Simulation summary

formula	symmetry	case	theory	E_f [eV/atom]
ZnGaPS	R3m	-	HSE06+D3	-0.71
InSiTe₃	P3̄1m, #162	-	HSE06+D3	-0.28
CuPd₂La	Pnma, #62	-	DFT-r2SCAN	-0.65
TcZn8Si7Sb16	I-4	-	DFT-PBEsol	0.12
Cd₁₁InC₁₂N₂₄	C2/m, #12	-	B3LYP	0.11
GaInTe₃	Cc, #9	-	r2SCAN+rVV10	-0.40
CeRhSb	Pnma	-	r2SCAN+rVV10	-1.07
TiLa₃O	Pm3̄m, #221	-	r2SCAN+rVV10	-1.12
Sc3AuN	Pm-3m	-	DFT-r2SCAN	-1.29
Bi₄In₄Ba₃	Immm, #71	-	r2SCAN+rVV10	-0.65
Bi₂Hg₃Ba	C2/m, #12	-	r2SCAN+rVV10	-0.39
Ga₅CoTi	P4/mmm, #123	-	r2SCAN+rVV10	-0.34
Ni₂₀La₁₅P₂₀O₁₀N	I4/m, #87	NM calculation	DFT-r2SCAN	-1.69
Ca6HfO8	Fm-3m	-	DFT-r2SCAN	-3.35
Ir₂NiTi	P4/mmm, #123	-	DFT-r2SCAN	-0.69
Zn15SnGe16As8P24	P1	no spin	r2SCANh	-0.24
Ru₅Fe₁₁	P4/mmm, #123	-	DFT-r2SCAN	0.03
BiHg4Se2Cl5	P21/c	-	r2SCAN+rVV10	-0.77
Zr₄MgN₅	I4/m, #87	-	DFT-r2SCAN	-1.83
Zr₂LuN₃	P3̄m1, #164	-	DFT-r2SCAN	-2.00
Ca₅Ge₃	I4/mcm, #140	-	r2SCAN+rVV10	-0.74
NiCoY	Imma, #74	-	DFT-r2SCAN	-0.20
AgCdZnGaS4	I-4	-	r2SCAN+rVV10	-0.75
W₂Nb₂Ta	I4/mmm, #139	-	DFT-r2SCAN	-0.06